## low-density amorphous InGaZnO4 (4.75 g/cm³), H atom (neighbours Ga at 1.66 Å (which has 3 O), In at 1.98 Å (3 O); nearest O at 2.77 and 2.80 Å) at an O vacancy holding one H (charge 0; as H on metal; the missing O was bonded to 2 In and 1 Ga; nearest metals Ga at 1.8 Å, In at 2.0 Å, In at 3.0 Å, Zn at 3.1 Å and In at 3.8 Å)
HSE06 on r2SCAN geometries results
remark: not checked against measurements; a learned potential made the glass; this form is never the stable one in HSE06
isotropic ¹H HFCC: 3.5 MHz
¹H hyperfine coupling tensor principal component (smallest in magnitude): 1.7 MHz
¹H A-tensor principal value (middle by absolute value): 1.7 MHz
largest-magnitude eigenvalue of the ¹H hyperfine matrix: 7.0 MHz